DFT results

Compound; System; Theory; Remark; Result
the reaction Al(CH2CHCH2)(N(CH3)2)2* → Al(N(CH3)2)2* + CH2CHCH2* on Al/Co-terminated CoAl(110); -; harmonic transition-state theory on rev-vdW-DF2; this method missed its lab check on barriers; "log10 of the backward rate constant in s⁻¹ (300 °C, per site at unit coverages) 6.3; log10 of the reaction probability per collision from the gas (300 °C) 0.0"
the reaction SiHI2* → SiI2* + H* on Si-terminated NbSi2(10-12); -; harmonic transition-state theory on optB88-vdW//rev-vdW-DF2; "the same calculation in rev-vdW-DF2 missed its lab check on barriers; the surface itself rearranges"; log10 of the backward rate constant in s⁻¹ (300 °C, per site at unit coverages) 8.8
splitting of Zn(C₂H₅)₂* into co-products Zn(C₂H₅)* and C₂H₅* on the (0001) face of ruthenium; -; harmonic transition-state theory on optB88-vdW//rev-vdW-DF2; "the same calculation in rev-vdW-DF2 missed its lab check on barriers; it probably has a faster way to split; no saddle was found on the path; a reactant or product has no intact minimum"; log10 of the backward rate constant in s⁻¹ (300 °C, per site at unit coverages) 4.1
loss of one Cl atom from adsorbed SiClI₂ to the surface, forming SiI₂* and Cl*, on Si-terminated WSi₂(112) in the tetragonal phase; -; harmonic transition-state theory on RPBE//rev-vdW-DF2; "a pose with a barely broken bond is lower; no saddle was found on the path"; log10 of the backward rate constant in s⁻¹ (300 °C, per site at unit coverages) 5.6
the reaction acac* + O* → CH3C(O)CHC(CH2)O* + OH* on Cu(111); acac: acetylacetonate; harmonic transition-state theory on r2SCAN+rVV10//rev-vdW-DF2; the same calculation in rev-vdW-DF2 missed its lab check on barriers; log10 of the backward rate constant in s⁻¹ (300 °C, per site at unit coverages) 6.8
reaction Al(acac)I2* → AlI2* + acac* on Al-terminated θ-CuAl2(001); acac: acetylacetonate; harmonic transition-state theory on optB88-vdW//rev-vdW-DF2; "the same calculation in rev-vdW-DF2 missed its lab check on barriers; the surface itself rearranges; DFT didn't follow the whole path"; log10 of the backward rate constant in s⁻¹ (300 °C, per site at unit coverages) 4.1
the reaction AlH3I* + ScI2* → AlH2I* + ScHI2* on Al/Sc-terminated Al3Sc(111); -; harmonic transition-state theory on optB88-vdW//rev-vdW-DF2; "the same calculation in rev-vdW-DF2 missed its lab check on barriers; the barrier may be too low, as DFT didn't follow the whole path"; log10 of the backward rate constant in s⁻¹ (300 °C, per site at unit coverages) 6.9
the reaction SiH2N(C(CH3)(NCH3))(CH3)* → SiHN(C(CH3)(NCH3))(CH3)* + H* on Ni/Si-terminated NiSi(111); -; harmonic transition-state theory on r2SCAN+rVV10//rev-vdW-DF2; "the same calculation in rev-vdW-DF2 missed its lab check on barriers; the surface itself rearranges; the barrier may be too low, as DFT didn't follow the whole path"; log10 of the backward rate constant in s⁻¹ (300 °C, per site at unit coverages) 4.3
the reaction W((CH3)3CN)* → W* + (CH3)3CN* on W(110); -; harmonic transition-state theory on rev-vdW-DF2; "this method missed its lab check on barriers; the saddle has no imaginary mode on a rigid slab; the path may not begin at the reactant's pose"; log10 of the backward rate constant in s⁻¹ (300 °C, per site at unit coverages) 3.5
elementary step Al(C₂H₅)₂* + TaCl₅* → Al(C₂H₅)₂Cl* + TaCl₄* on Al-terminated Al₃Ta(110); -; harmonic transition-state theory on r2SCAN+rVV10//rev-vdW-DF2; "the same calculation in rev-vdW-DF2 missed its lab check on barriers; the program warned about an electronic state"; log10 of the backward rate constant in s⁻¹ (300 °C, per site at unit coverages) -1.3
the reaction CN* → C* + N* on Mo(110) precovered with 10.7 O per nm²; 1.12 nm² cell; harmonic transition-state theory on RPBE//rev-vdW-DF2; "the layer rearranges into a higher form than its reference, and a lower one may exist; the layer has a lower arrangement that the search missed; the barrier may be far too high, as the path may not begin at the reactant's lowest pose; the surface itself rearranges"; log10 of the backward rate constant in s⁻¹ (300 °C, per site at unit coverages) -8.0
*Mo(OH)Cl₄ → *MoCl₄ + *OH on the Si-terminated (112) facet of tetragonal-phase MoSi₂; -; harmonic transition-state theory on rev-vdW-DF2; "this method missed its lab check on barriers; no saddle was found on the path; further bonds break past the saddle"; log10 of the backward rate constant in s⁻¹ (300 °C, per site at unit coverages) 9.7
*Mo(NH)F + *H → *Mo(NH) + *HF over Mo/N-terminated β-phase Mo₂N(001); -; harmonic transition-state theory on RPBE//rev-vdW-DF2; "the program warned about an electronic state; the barrier may be far too high, as the path may not begin at the reactant's lowest pose"; log10 of the backward rate constant in s⁻¹ (300 °C, per site at unit coverages) 11.3
loss of one Cl atom from adsorbed Ta(CH₃)₃Cl₂ to the surface, forming Ta(CH₃)₃Cl* and Cl*, on Si-terminated TaSi₂(101̄2); -; harmonic transition-state theory on RPBE//rev-vdW-DF2; -; "log10 of the backward rate constant in s⁻¹ (300 °C, per site at unit coverages) 3.5; log10 of the reaction probability per collision from the gas (300 °C) -18.9"
breakup of surface-bound SiClF₃ into surface-bound SiClF₂ and F fragments on (021)-oriented, Si-terminated C49 TiSi₂ (crystal axes chosen so that a < c < b); -; harmonic transition-state theory on RPBE//rev-vdW-DF2; DFT didn't follow the whole path; "log10 of the backward rate constant in s⁻¹ (300 °C, per site at unit coverages) 3.9; log10 of the reaction probability per collision from the gas (300 °C) -12.6"
surface reaction Pt(CH₃)₃(a) → Pt(CH₃)₂(a) + CH₃(a) over Si-terminated PtSi(011) (axes b < a < c); -; harmonic transition-state theory on optB88-vdW//rev-vdW-DF2; "the same calculation in rev-vdW-DF2 missed its lab check on barriers; a pose with a barely broken bond is lower; no saddle was found on the path"; log10 of the backward rate constant in s⁻¹ (300 °C, per site at unit coverages) -1.0